Simulation summary

When a 6-layer MoS2 film with AbA CaC AbA CaC AbA BcB layer stacking (atomic planes listed from the bottom, A/B/C for anions and a/b/c for cations) is calculated with HSE06 on r²SCAN+rVV10 geometries (remark: not checked against measurements), the share of the conduction band minimum on layer 5 from the bottom is 0.00 % and the share of the conduction band minimum on layer 6 from the bottom is 0.00 %.